First-principles data

Task: estimate the DFT-HSE06 result for a neutral Ti vacancy (site 3 of 3) in Ti3Pd4Al [Pmma] (32-atom cell).
Answer: D(E) averaged from about 0.4 eV below to about 0.4 eV above E<sub>F</sub> 0.421 states/eV per atom, spin polarization around the Fermi energy 23.73 %, net magnetic moment of the simulation cell (spin only) 9.916 Bohr magnetons and largest on-site spin moment 1.094 Bohr magnetons

Q: What does DFT-PBEsol give for a neutral Ni vacancy (next to 3 Ge, 5 Ni, 3 Ru and 3 Si) in Ru2Ni5Ge2Si2 [P3m1] (33-atom cell)?
A: The D(E) averaged from about 0.4 eV below to about 0.4 eV above E<sub>F</sub> is 0.628 states/eV per atom.

Task: estimate the HSE12s result for Zr4AsSeS4 [Cm].
Answer: D(E) averaged from about 0.4 eV below to about 0.4 eV above E<sub>F</sub> 0.351 states/eV per atom

Q: What does DFT-PBEsol give for vanadium substituting for silicon in gupeiite (Fe<sub>3</sub>Si) (site fraction 1/8) (remark: doubtful)?
A: The D(E) averaged from about 0.4 eV below to about 0.4 eV above E<sub>F</sub> is 0.909 states/eV per atom, the spin polarization around the Fermi energy is 19.05 %, the net magnetic moment of the simulation cell (spin only) is 37.24 Bohr magnetons and the largest on-site spin moment is 2.515 Bohr magnetons.

Task: estimate the rMS-RPBEl result for vanadium substituting for manganese in Mn<sub>2</sub>FeGaN [P4/mmm] (site fraction 1/12) (remark: doubtful).
Answer: D(E) averaged from about 0.4 eV below to about 0.4 eV above E<sub>F</sub> 0.652 states/eV per atom, spin polarization around the Fermi energy -20.44 %, net magnetic moment of the simulation cell (spin only) 22.85 Bohr magnetons and largest on-site spin moment 2.350 Bohr magnetons

Task: estimate the DFT-r2SCAN result for La<sub>2</sub>PTe [R-3m].
Answer: D(E) averaged from about 0.4 eV below to about 0.4 eV above E<sub>F</sub> 0.418 states/eV per atom

Task: estimate the r²SCAN+D3(BJ)-ATM result for TiPt<sub>4</sub>Se<sub>10</sub> [P-3m1].
Answer: D(E) averaged from about 0.4 eV below to about 0.4 eV above E<sub>F</sub> 0.222 states/eV per atom

Q: What does DFT-PBEsol give for neutral tellurium on the scandium site (9-fold site) in Sc<sub>5</sub>Si<sub>2</sub>Te [Fmmm] (periodic cell with 32 atoms)?
A: The D(E) averaged from about 0.4 eV below to about 0.4 eV above E<sub>F</sub> is 1.105 states/eV per atom.

Q: What does DFT-r2SCAN give for gallium substituting for platinum in PtZn<sub>7</sub> [Fm-3m] (site fraction 1/4)?
A: The D(E) averaged from about 0.4 eV below to about 0.4 eV above E<sub>F</sub> is 0.284 states/eV per atom.

Q: What does TM give for Y substituting for Sc (next to 12 Ga) in Sc3Cu2Ga9 [Immm] (16.7% Y)?
A: The D(E) averaged from about 0.4 eV below to about 0.4 eV above E<sub>F</sub> is 0.338 states/eV per atom.

Task: estimate the HISS result for Ti<sub>3</sub>TaCo<sub>4</sub>Si<sub>4</sub> [Pmm2].
Answer: D(E) averaged from about 0.4 eV below to about 0.4 eV above E<sub>F</sub> 0.411 states/eV per atom

Q: What does r²SCAN+D3(BJ)-ATM give for neutral sulfur on the tungsten site (site 2 of 2) in ordered NbWS<sub>3.5</sub>Te<sub>0.5</sub> [P3m1] (periodic cell with 36 atoms) (remark: doubtful: the cells may differ in a second way, such as a distortion that only some of them made, so their differences needn't come from the stated change)?
A: The D(E) averaged from about 0.4 eV below to about 0.4 eV above E<sub>F</sub> is 0.363 states/eV per atom.

Q: What does DFT-PBEsol give for rock-salt MnN (remark: not the ground state)?
A: The D(E) averaged from about 0.4 eV below to about 0.4 eV above E<sub>F</sub> is 0.619 states/eV per atom, the spin polarization around the Fermi energy is -22.71 % and the largest on-site spin moment is 2.385 Bohr magnetons.
In experiments on MnN (θ, tetragonally distorted rocksalt, I4/mmm), the ordered moment is 3.3 μB (for Mn, 298 K, neutron powder diffraction).

Q: What does mTASK give for Ca3Mg2Ag [P4/mmm]?
A: The D(E) averaged from about 0.4 eV below to about 0.4 eV above E<sub>F</sub> is 0.590 states/eV per atom.

Task: estimate the DFT-HSE06 result for Ca<sub>5</sub>In [P4/mmm].
Answer: D(E) averaged from about 0.4 eV below to about 0.4 eV above E<sub>F</sub> 0.708 states/eV per atom

Task: estimate the MVS result for the neutral carbon vacancy (site 1 of 3) in Zr<sub>8</sub>C<sub>4</sub>O [P-4m2] (periodic cell with 26 atoms).
Answer: D(E) averaged from about 0.4 eV below to about 0.4 eV above E<sub>F</sub> 0.491 states/eV per atom

Q: What does r²SCAN+SOC give for YPtPdIn [P6<sub>3</sub>mc]?
A: The D(E) averaged from about 0.4 eV below to about 0.4 eV above E<sub>F</sub> is 0.516 states/eV per atom.

Task: estimate the DFT-PBEsol result for Fe<sub>3</sub>Pd<sub>5</sub> [P4/mmm].
Answer: D(E) averaged from about 0.4 eV below to about 0.4 eV above E<sub>F</sub> 0.788 states/eV per atom, spin polarization around the Fermi energy -49.82 % and largest on-site spin moment 3.063 Bohr magnetons

Q: What does optPBE-vdW give for Ti<sub>5</sub>TaIn<sub>4</sub> [P4/mmm]?
A: The D(E) averaged from about 0.4 eV below to about 0.4 eV above E<sub>F</sub> is 1.024 states/eV per atom.

Task: estimate the optB86b-vdW+SOC result for Rh<sub>12</sub>CoNi<sub>3</sub> [P4/mmm].
Answer: D(E) averaged from about 0.4 eV below to about 0.4 eV above E<sub>F</sub> 1.499 states/eV per atom, largest on-site spin moment 1.824 Bohr magnetons and largest single-atom μ<sub>orb</sub> (magnitude) 0.084 Bohr magnetons

Q: What does DFT-r2SCAN give for the neutral silver vacancy (site 2 of 3) in ordered SrAg<sub>2</sub>Sn<sub>0.5</sub>Ge<sub>1.5</sub> [P-4m2] (periodic cell with 30 atoms)?
A: The D(E) averaged from about 0.4 eV below to about 0.4 eV above E<sub>F</sub> is 0.449 states/eV per atom.

Task: estimate the r²SCAN+SOC result for Pd substituting for Au (next to 4 Al and 9 Au) in Au7Al5 [C2/m] (1 in 21).
Answer: D(E) averaged from about 0.4 eV below to about 0.4 eV above E<sub>F</sub> 0.252 states/eV per atom

Task: estimate the DFT-PBEsol result for cadmium substituting for zirconium in Co<sub>2</sub>ZrSi<sub>2</sub> [I4/mmm] (site fraction 1/5).
Answer: D(E) averaged from about 0.4 eV below to about 0.4 eV above E<sub>F</sub> 0.550 states/eV per atom

Q: What does DFT-PBEsol give for arsenic substituting for germanium (5-fold site) in La<sub>2</sub>ScRh<sub>4</sub>Ge<sub>3</sub> [C222] (site fraction 1/9)?
A: The D(E) averaged from about 0.4 eV below to about 0.4 eV above E<sub>F</sub> is 0.614 states/eV per atom.

Task: estimate the DFT-HSE06 result for Cu3Au-type PdCu<sub>3</sub>.
Answer: D(E) averaged from about 0.4 eV below to about 0.4 eV above E<sub>F</sub> 0.244 states/eV per atom

Q: What does DFT-PBEsol give for a neutral oxygen interstitial defect in Y<sub>2</sub>C electride [R-3m] (periodic cell with 36 atoms)?
A: The D(E) averaged from about 0.4 eV below to about 0.4 eV above E<sub>F</sub> is 0.752 states/eV per atom.

Q: What does DFT-PBEsol give for TaNb4VC3 [P3m1]?
A: The D(E) averaged from about 0.4 eV below to about 0.4 eV above E<sub>F</sub> is 0.515 states/eV per atom.

Task: estimate the r²SCAN+SOC result for germanium substituting for gallium in Ca<sub>3</sub>Cu<sub>7</sub>Ga<sub>2</sub> [C2/m] (site fraction 1/6).
Answer: D(E) averaged from about 0.4 eV below to about 0.4 eV above E<sub>F</sub> 0.444 states/eV per atom

Task: estimate the DFT-HSE06 result for a neutral Y-on-Al antisite (5-fold site) in YAl6 [P4/nbm] (28-atom cell).
Answer: D(E) averaged from about 0.4 eV below to about 0.4 eV above E<sub>F</sub> 0.324 states/eV per atom

Q: What does DFT-HSE06 give for germanium substituting for carbon in B1 TaC (site fraction 1/27)?
A: The D(E) averaged from about 0.4 eV below to about 0.4 eV above E<sub>F</sub> is 0.250 states/eV per atom.

Q: What does DFT-r2SCAN give for neutral indium on the plutonium site in PuIn<sub>3</sub> [Pm-3m] (periodic cell with 32 atoms)?
A: The D(E) averaged from about 0.4 eV below to about 0.4 eV above E<sub>F</sub> is 0.995 states/eV per atom, the spin polarization around the Fermi energy is 16.59 %, the net magnetic moment of the simulation cell (spin only) is 4.559 Bohr magnetons and the largest on-site spin moment is 5.433 Bohr magnetons.

Task: estimate the HISS result for a neutral oxygen interstitial defect in Sc<sub>5</sub>Pd<sub>4</sub>Si<sub>6</sub> [C2/m] (periodic cell with 30 atoms).
Answer: D(E) averaged from about 0.4 eV below to about 0.4 eV above E<sub>F</sub> 0.211 states/eV per atom